crystal; space group; case; theory; remark; result
HfTiW6; Cmmm, No. 65; -; GGA-PBEsol; -; elastic Debye temperature 290.1 K
Y3GaO6; Cmc2_1, No. 36; at 4 GPa; r²SCAN; without LO-TO splitting; highest zone-center phonon frequency 689 cm-1